Simulation summary

| Crystal | Case | Functional | Remark | Result |
|---|---|---|---|---|
| 4H-SiC:Ge (P63mc, 1.56% of C sites, [Ge] = 7.6×10²⁰ cm⁻³) | periodic array of neutral dopants, site beside 4 Si (quasi-cubic), at the undoped r2SCAN lattice, site symmetry 3m, no spin-orbit coupling | HSE06 on r²SCAN geometries | not checked against measurements | calculated energy gap of the pure host crystal 3.136 eV |
| amorphous oxide of In and Ga in the atomic ratio 2:1 | O atom (neighbours Ga at 1.88 Å (which has 4 O), Ga at 1.90 Å (4 O), In at 2.13 Å (5 O); 2.63 Å from the defect) at interstitial H (charge -1; as H on metal; nearest metals In at 1.9 Å, Ga at 2.4 Å, In at 2.6 Å, Ga at 2.9 Å and In at 3.0 Å) | r2SCAN meta-GGA | such values missed their lab check; a learned potential made the glass; usually not the lowest form at this charge | NQCC C_Q for ¹⁷O -4.25 MHz; quadrupolar asymmetry parameter ηQ 0.44 |
| the aqueous cleavage of the Si-O bond of Si(NHSiH3)2(OH)-OSiH3 (a cluster model of silicon oxynitride) by water (helped by H3PO4) | 3 further explicit waters, etchant at 1 mol/L, associative path | ωB97M-V/SMD//B3LYP-D4 | this method missed its lab check | gas-phase electronic component of the free-energy barrier at 25 °C -33.5 kJ mol⁻¹; implicit solvation term in ΔG‡ (25 °C) 18.4 kJ mol⁻¹; zero-point component ΔE_ZPE of the Gibbs activation energy at 25 °C 15.5 kJ mol⁻¹; finite-temperature enthalpy correction to the Gibbs free energy barrier (without ZPVE) at 25 °C -5.3 kJ mol⁻¹; −TΔ‡S (25 °C) 70.1 kJ mol⁻¹ |
| H2* on Si-terminated tetragonal MoSi2(112) with F* preadsorbed at 16.9 nm⁻² | 1.24 nm² cell | rev-vdW-DF2 | the surface itself rearranges; may include a further rebuilding of the surface | d_H–H of the adsorbed species 0.75 Å |